formula; symmetry; theory; result
Rb2KSbF6; R3; r²SCAN; "nearest neighbours (Sb–F) 2.06 Å; nearest neighbours (K–F) 2.57 Å; nearest neighbours (Rb–F) 2.73 Å"
HoAu; Cmcm; r²SCAN; "width of hyperbolic range 0.00 eV; mean interband ε2 from 800 to 2500 nm 43"
Hg3Se2S; Cc; r2SCAN+rVV10; "mean Bader basin volume (Hg) 26.6 Å³; mean Bader basin volume (Se) 30.4 Å³; mean Bader basin volume (S) 26.4 Å³"
Sc3HfCo4; Pmmm; r²SCAN; "elastic constant (C11) 226 GPa; elastic constant (C12) 62.3 GPa; elastic constant (C13) 62.6 GPa; elastic constant (C22) 209 GPa; elastic constant (C23) 72.6 GPa; elastic constant (C33) 207 GPa"
Y2Co3AlGe4; P-4m2; r²SCAN; "mean Bader charge (Y) 1.72 e; mean Bader charge (Co) -0.52 e; mean Bader charge (Al) 1.65 e; mean Bader charge (Ge) -0.88 e"
Ca2Au3In; Imm2; r²SCAN; "colour CIELAB (L*) 78; colour CIELAB (a*) 3; colour CIELAB (b*) 5; colour CIELAB (C*) 6"
Na2AgCrBr6; R3; r2SCAN+U+rVV10 shifted to the HSE06 gap; "refractive index at long wavelengths 2.07; electronic permittivity 4.29; refractive index at 589 nm 2.29; birefringence at long wavelengths 0.020; birefringence at 589 nm 0.041; onset of direct absorption at 1 per μm 2.53 eV"
Li2ScHfPd2In2; P-4m2; r²SCAN; "states at the Fermi level per eV per atom of its element (Sc 3d) 1.25; states at the Fermi level per eV per atom of its element (Hf 5d) 1.06; states at the Fermi level per eV per atom of its element (Pd 4d) 0.14; states at the Fermi level per eV per atom of its element (In 5s) 0.010; states at the Fermi level per eV per atom of its element (In 5p) 0.45"